Simulation summary

According to DFT-PBEsol, tetragonal MgLaZn2Cd (I-4m2) has a density of states within about 0.2 eV of the Fermi level of 0.812 states/eV per atom, an elastic constant C11 of 56.52 GPa, an elastic constant C12 of 73.84 GPa, an elastic constant C13 of 51.14 GPa, an elastic constant C33 of 90.51 GPa and an elastic constant C44 of 36.09 GPa. At the DFT-PBEsol level, orthorhombic Mo4C3 (Cmmm) shows a density of states within about 0.2 eV of the Fermi level of 0.425 states/eV per atom, a shear modulus (Hill average) of 194.8 GPa, a Young's modulus (Hill average) of 490.4 GPa, a Poisson's ratio (Hill average) of 0.259, a longitudinal speed of sound in a polycrystal of 8.116 km/s and a transverse speed of sound in a polycrystal of 4.630 km/s. At the SCAN+rVV10 level, orthorhombic YNiB2 (Amm2) shows a density of states within about 0.2 eV of the Fermi level of 0.561 states/eV per atom and a mean Fermi velocity of 2.904 10⁵ m/s. At the hybrid DFT (HSE06) level, tetragonal SmCu2Ge2 (I4/mmm) (remark: not the ground state) shows a density of states within about 0.2 eV of the Fermi level of 0.401 states/eV per atom, a spin polarisation near the Fermi level of 31.78 % and a largest spin moment on one atom of 5.792 μB. At the DFT (r2SCAN) level, Sr2CuZn (R3m) (+2.4% uniaxial strain along [11-20]) shows a density of states within about 0.2 eV of the Fermi level of 0.673 states/eV per atom, a mean Fermi velocity of 5.152 10⁵ m/s, an energy relative to the unstrained cell of 1.337 meV/atom and a uniaxial stress, positive in tension of 0.584 GPa. At the MS1 level, AlB2-type ZrB2 shows a density of states within about 0.2 eV of the Fermi level of 0.101 states/eV per atom. According to WC, hexagonal Pd5Mg (P-62m) (in the Pd5Zn lattice) (remark: doubtful) has a density of states within about 0.2 eV of the Fermi level of 1.236 states/eV per atom. According to vdW-DF-C09, Cu2PtNi (Pmmm) (on the lattice of Ru2PtNi) (remark: doubtful: the average over energy may be far from the value at the Fermi level itself, and can even change the other way) has a density of states within about 0.2 eV of the Fermi level of 1.367 states/eV per atom. According to DFT (LDA), HfTiSe2Te2 (P3m1) has a density of states within about 0.2 eV of the Fermi level of 0.360 states/eV per atom. According to DFT (LDA), trigonal NbWS3Se (P3m1) has a density of states within about 0.2 eV of the Fermi level of 0.468 states/eV per atom. At the HSEsol+SOC level, hexagonal LaIrSb (P6_3/mmc) (in the LaNiSb lattice) shows a density of states within about 0.2 eV of the Fermi level of 0.798 states/eV per atom. According to DFT (LDA), hexagonal PtAu (P6_3/mmc) has a density of states within about 0.2 eV of the Fermi level of 0.581 states/eV per atom, a mean Fermi velocity of 6.326 10⁵ m/s and an energy relative to the CuPt type structure of 18.02 meV/atom.